Formula  Case  Functional  Remark  Result
neutral He atom interacting with a neutral Pb atom in vacuum  lowest electronic state found, relative to the separate atoms  scalar-relativistic LDA  not checked against measurements  pair potential V(r) at r = 0.35 Å 762.6 eV; pair potential V(r) at r = 0.4 Å 540.6 eV; pair potential V(r) at r = 0.45 Å 391.7 eV; pair potential V(r) at r = 0.5 Å 289.8 eV
neutral Br atom interacting with a neutral Xe atom in vacuum  lowest electronic state found, relative to the separate atoms  scalar-relativistic ωB97M-V  not checked against measurements  pair potential V(r) at r = 0.7 Å 947.5 eV; pair potential V(r) at r = 0.8 Å 578.8 eV; pair potential V(r) at r = 0.9 Å 366.1 eV; pair potential V(r) at r = 1 Å 241.9 eV; pair potential V(r) at r = 1.1 Å 165.2 eV; pair potential V(r) at r = 1.2 Å 114.9 eV
neutral K atom interacting with a neutral In atom in vacuum  lowest electronic state found, relative to the separate atoms  scalar-relativistic Hartree-Fock  not checked against measurements  pair potential V(r) at r = 0.6 Å 982.0 eV; pair potential V(r) at r = 0.7 Å 576.4 eV; pair potential V(r) at r = 0.8 Å 351.0 eV; pair potential V(r) at r = 0.9 Å 225.2 eV; pair potential V(r) at r = 1 Å 150.9 eV; pair potential V(r) at r = 1.1 Å 104.1 eV
neutral Na atom interacting with a neutral Ga atom in vacuum  lowest electronic state found, relative to the separate atoms  scalar-relativistic ωB97M-V  not checked against measurements  pair potential V(r) at r = 1.6 Å 5.780 eV; pair potential V(r) at r = 1.8 Å 3.039 eV; pair potential V(r) at r = 2 Å 1.504 eV; pair potential V(r) at r = 2.2 Å 0.502 eV; pair potential V(r) at r = 2.4 Å -0.040 eV; pair potential V(r) at r = 2.6 Å -0.451 eV